Computed values

BiSbSeTe2 [R3m], sheet, 1 layer by DFT-LDA => cleavage energy 0.35 J/m²
ordered GaTe₀.₅Se₀.₅ [P3m1], ultrathin sheet, 1L by MACE-MPA-0+D3(BJ) (machine-learned potential) => cleavage energy 0.36 J/m²
C [R3̄m], ultrathin sheet, number of layers: 2 by rVV10 => cleavage energy 0.46 J/m²
alpha-MoO₃ [Pnma], ultrathin sheet, 1L by vdW-DF-C09 => cleavage energy 0.47 J/m²
WMo₂S₆ [Cm], ultrathin sheet, 1L by PBE+D3(BJ) => cleavage energy 0.53 J/m²
4H-SnS₂, ultrathin sheet, number of layers: 2 by PET-OMAD-S+D3(BJ) (machine-learned potential) => cleavage energy 0.52 J/m²
GaS [R-3m], sheet, 1 layer by PBE+D3(BJ) => cleavage energy 0.30 J/m²
PbBr₂ [Cmce], ultrathin sheet, 1L by r2SCAN+rVV10 => cleavage energy 0.15 J/m²
PtSiSe₂TeS [Cm], ultrathin sheet, 1L by MACE-MPA-0+D3(BJ) (machine-learned potential) => cleavage energy 0.48 J/m²
HfNI [R-3m], sheet, 1 layer by SevenNet-0+D3(BJ) (machine-learned potential) => cleavage energy 0.33 J/m²
rhombohedral Bi₂Te₃ [R3̄m], ultrathin sheet, 1L by r2SCAN+D3(BJ) => cleavage energy 0.32 J/m²
BiSbSe₃ [R3m], ultrathin sheet, number of layers: 2 by PBE+D3(BJ) => cleavage energy 0.42 J/m²